Computed values

Task: estimate the the RPA on a reaction (on r2SCAN's orbitals) result for Y$_{3}$ZnIn$_{2}$ in No. 164.
Answer: RPA energy released on H$_{2}$ uptake 2.17 eV per molecule